hexagonal Cu₂PaSn [P6₃/mmc, hexagonal] was studied in DFT (r2SCAN), where its unscreened plasma energy of free electrons equals 1.69 eV, its least unscreened plasma energy over polarisations equals 1.06 eV, its lowest plasmon equals 14.50 eV, its sunlight absorbed by an opaque piece equals 47 %, its daylight through a 10 nm film equals 27 % and its width of hyperbolic range equals 0.00 eV.

Within r²SCAN+rVV10, orthorhombic La₄Te₃Zn [Cmmm, orthorhombic] is found to have a unscreened plasma energy of free electrons of 2.06 eV, a least unscreened plasma energy over polarisations of 1.79 eV, a lowest plasmon of 10.72 eV, a plasmonic quality −ε1/ε2 at 633 nm of 0.06, a sunlight absorbed by an opaque piece of 57 % and a daylight through a 10 nm film of 66 %.

Lu3Rh9Sn3Si2 [P-62m] was studied in DFT (r2SCAN), where its unscreened plasma energy of free electrons equals 2.54 eV, its least unscreened plasma energy over polarisations equals 1.53 eV, its lowest plasmon equals 18.40 eV, its sunlight absorbed by an opaque piece equals 44 %, its daylight through a 10 nm film equals 25 % and its width of hyperbolic range equals 0.00 eV.

monoclinic As₂Pd₈Te [C2/m, monoclinic] was studied in DFT (r2SCAN), where its unscreened plasma energy of free electrons equals 3.46 eV, its least unscreened plasma energy over polarisations equals 2.73 eV, its plasmonic quality −ε1/ε2 at 633 nm equals 0.30, its sunlight absorbed by an opaque piece equals 40 %, its daylight through a 10 nm film equals 32 % and its width of hyperbolic range equals 0.00 eV.